DFT results

formula, system, functional, remark, "energy of adsorption, negative when adsorption is favorable [eV]"
"Ni(MeCp)2 adsorbed on hydroxylated α-Al2O3(0001), with 15.3 bridging OH per nm²", 0.73 intact molecules per nm², RPBE-D3//r2SCAN+rVV10, not checked against measurements, -0.85